| Formula | Space group | System | Functional | Remark | Result | measured |
|---|---|---|---|---|---|---|
| vacancy-ordered double perovskite Cs₂MoCl₆ | - | - | r2SCAN meta-GGA | - | density of states within about 0.2 eV of the Fermi level 0.737 states/eV per atom; spin polarisation near the Fermi level 100 %; largest spin moment on one atom 1.412 μB | - |
| monoclinic Li₂SO₄ | - | -2.25% uniaxial strain along [010], other dimensions held | DFT (PBEsol) | - | energy relative to the unstrained cell 1.412 meV/atom; uniaxial stress, positive in tension -1.692 GPa | - |
| Zr₂CN | R3̄m, No. 166 | - | LDA (VWN) | doubtful: it includes the strain energy of another functional's geometry | energy relative to the Fmmm structure 2.26 meV/atom | - |
| CdSnPSb | R3m | - | PW91 | - | volume 31.8 Å³/atom | - |
| GeSi₂N₄ | Pm, No. 6 | -1.2% biaxial strain in the (100) plane | DFT (PBE) | - | theoretical smallest direct gap 3.727 eV | - |
| 10H-SiC | P3m1 | +1.2% biaxial strain in the (0001) plane | GFN1-xTB (tight binding) | - | energy relative to the unstrained cell 4.887 meV/atom; mean in-plane stress, positive in tension 5.665 GPa | - |
| HfSnS₄ | - | 2D sheet, on the lattice of TiSnS4 | HSE06 hybrid DFT | - | ionization energy 7.00 eV | - |
| Ga₂SeTe₂ | - | 2D sheet | DFT-LDA | - | work function 5.26 eV | - |
| Cu2ScAlO4 | C2/m | +0.5% uniaxial strain along [010] | DFT (PBEsol) | - | mean electron effective mass 0.65 m_e | - |
| Sb₂SeTe₂ | - | 2D sheet, -0.75% uniaxial strain along a shortest lattice vector | DFT (PBEsol) | - | mean electron effective mass 0.10 m_e | - |
| Ga6P5As | P-4m2 | -0.5% uniaxial strain along [100] | PET-MAD-S 1.6 (machine-learned potential) | - | energy relative to the unstrained cell 0.226 meV/atom; uniaxial stress, positive in tension -0.666 GPa | - |
| InAlN2 | P3m1 | - | HSE06+D3(BJ) | - | theoretical band gap 1.73 eV | Al0.5In0.5N (alloy, wurtzite, P63mc): optical gap 2.56 eV (film, sputtered on sapphire, degenerate n-type 10^20-10^21 cm-3, Burstein-Moss shifted) |
| InGa₂N₃ | Cm, No. 8 | - | HSE06@PBE | - | theoretical smallest direct gap 1.647 eV | - |
| CdGeN2 | P3m1 | +2% biaxial strain in the (0001) plane | DFT (PBE) | - | lattice constant a 3.393 Å; lattice constant c 5.763 Å; density 6.155 g/cm³; mean distance to the nearest neighbour 1.963 Å; strain normal to the (0001) plane -1.059 % | - |
| Si7C4Ge3 | Imm2 | -1.2% biaxial strain in the (001) plane | MACE-MPA-0 (machine-learned potential) | - | energy relative to the unstrained cell 1.894 meV/atom; mean in-plane stress, positive in tension -1.814 GPa | - |
| MgSc6HfO12 | C2 | -0.5% biaxial strain in the (001) plane | DFT (PBE) | - | volume 14.1 Å³/atom | - |